Calculated properties

When bond cleavage in SiF₃CH₃* yielding CH₃* and SiF₃* on a hexagonal MoSi₂(10-11) surface terminated by Si atoms is calculated with RPBE//rev-vdW-DF2 (remark: not checked against measurements), the ΔrE for separately adsorbed species is 0.13 eV.
When CH₃CH₂CH₂CH₂* → CH₃CH₂CH₂CH* + H* on Mo(110) is calculated with r2SCAN+rVV10//rev-vdW-DF2 (remark: not checked against measurements), the ΔrE for separately adsorbed species is -0.45 eV.
We ran r2SCAN+rVV10//rev-vdW-DF2 on the decomposition of adsorbed NH₂N to adsorbed NHN and adsorbed H on the nitrogen-terminated (10-11) face of ε-TaN (remark: not checked against measurements) and found that its ΔrE for separately adsorbed species is -1.33 eV.
We ran rev-vdW-DF2 on CH₃N(CH)CH₃* → CH₃N(C)CH₃* + H* on Rh(111) (remark: not checked against measurements) and found that its ΔrE for separately adsorbed species is -0.56 eV.
We ran RPBE//rev-vdW-DF2 on the reaction CH3OH* → CH3* + OH* on Ru(0001) precovered with 1.9 (EtCp) per nm² (lateral cell area: 1.59 nm²) (remark: not checked against measurements) and found that its ΔrE for separately adsorbed species is -0.07 eV.
When the reaction C5H13O3Si* + H* → C5H14O3Si at a full inhibitor layer of trimethoxy(propyl)silane (bound by Si(nPr)(OMe)3 + H* → SiC5H13O2* + CH4O; 2.5 per nm²) on amorphous HfO2 with 6.7 OH per nm² (1.19 nm² cell) is calculated with rev-vdW-DF2//r2SCAN+rVV10 (remark: r2SCAN+rVV10 missed its lab check on layers' densities and losses; one patch of a glass that a learned potential made), the reaction energy with products adsorbed is 0.99 eV, the ΔE_rxn (separated products) is 1.91 eV and the by-product desorption energy is 0.92 eV.
When the CH₃CH(CH₃)O* + N₂H₄* → CH₃CH(CH₃)OH* + NH₂NH* step on the (100) surface of TiN with mixed N/Ti termination is calculated with optB88-vdW//rev-vdW-DF2 (remark: not checked against measurements), the ΔrE for separately adsorbed species is 0.62 eV.
When the reaction CH₃CHO* + O* → CH₃CO* + OH* on the W(110) surface is calculated with r2SCAN+rVV10//rev-vdW-DF2 (remark: not checked against measurements), the ΔrE for separately adsorbed species is 0.63 eV.
We ran HSE06-D3(BJ)//r2SCAN+rVV10 on the etch step HBr(g) → Br (on 3 In) + H (on 1 O) (HBr splitting its H-Br bond, starting over In and O) on clean bixbyite In₂O₃(111) (A = 1.78 nm² per surface cell) (remark: not checked against measurements) and found that its reaction energy referenced to the separated reactants is -3.10 eV.
We ran RPBE//r2SCAN+rVV10 on the reaction O-SiH(NMe2)2* → O-SiH(NMeCH2)* + HNMe2 (hydrogen transfer between ligands; following O-H* + SiH(NMe2)3 → O-SiH(NMe2)2* + HNMe2; the grafted Si is bonded to one O of the surface) on amorphous SiO2 with 4.1 OH per nm² (1.45 nm² cell) (remark: not checked against measurements; one patch of a glass that a learned potential made; other bonds change too) and found that its reaction energy ΔEr to the isolated products is 2.11 eV, its reaction energy ΔE before by-product desorption, products adsorbed is 1.47 eV and its product desorption energy is 0.63 eV.
We ran optB88-vdW//rev-vdW-DF2 on the reaction Al(N(CH3)2)(C2H5)2* → Al(N(CH3)2)(C2H5)* + C2H5* on Al/Sc-terminated Al3Sc(111) (remark: this method puts whole depositions too far uphill) and found that its ΔrE for separately adsorbed species is -0.07 eV.
We ran r2SCAN+rVV10 on the reaction Ti-O + H2O → Ti-OH + H-O of one molecule with one Ti-O bond in TiSi₂O₆ glass (reaction at Ti in 4-fold O coordination, cleaving a representative 1.81 Å bond to O that links 1 Si and 1 Ti at an angle of 155°) (remark: this method missed its lab check on reaction energies; a learned potential made the glass; the search is unsure in glasses with a metal; the attacked bond doesn't fully break) and found that its product-state energy with the free molecule plus empty glass as the zero of energy (negative = more stable) is 0.04 eV.
We ran optB88-vdW//rev-vdW-DF2 on the dissociation of CH₃C(C)(CH₂)NH₂* into CH₃C(CH₂)NH₂* and C* on Mo/N-terminated β-Mo₂N(001) (remark: not checked against measurements) and found that its ΔrE for separately adsorbed species is -0.45 eV.
When the reaction Mo(CO)5* + H2 → Mo(CO)5(H2) (which leaves the surface) on β-Si3N4(0001) with 6.0 OH and 6.0 NH per nm², carrying the product of Mo(CO)6 → Mo(CO)5* + CO (1.50 nm² cell) is calculated with optB88-vdW//r2SCAN+rVV10 (remark: not checked against measurements; the slab has a lower form), the ΔEr for forming the adsorbed products from the non-interacting reactants is 0.01 eV, the energy of the separated products relative to the separated reactants is 0.64 eV and the by-product desorption energy is 0.63 eV.
When the reaction O-AlMe2* + O → O-AlMe(CH2)* + OH (hydrogen abstraction by a radical; following O-H* + AlMe3 → O-AlMe2* + CH4; the grafted Al is bonded to one O and one OH of the surface) on (0001)-oriented α-Al₂O₃ with a hydroxylated surface, 15.3 bridge-bonded OH per nm² (lateral cell area of 1.37 nm²) is calculated with RPBE//r2SCAN+rVV10 (remark: not checked against measurements; its electronic state is in doubt), the energy of the adsorbed products relative to the separated reactants, before desorption is -0.53 eV and the product desorption energy is 0.21 eV.
We ran rev-vdW-DF2 on the hydrogenation of hfac* by H₂O₂* to hfacH* and OOH* on Ir(111) (Hhfac: hexafluoroacetylacetone (enol), hfac: hexafluoroacetylacetonate) (remark: not checked against measurements) and found that its ΔrE for separately adsorbed species is -0.07 eV.